Calculations on a nanosheet of SrThBr$_{6}$ [Pmma] (1 ML) with rVV10 yield an E$_{form}$ of -2.1 eV atom⁻¹.

Calculations on a (010)-oriented ordered Sr$_{0.2}$Ca$_{0.8}$O surface [C2/m] (5.1 Å thick film) with HSE06 yield an electron affinity χ of 1.4 eV.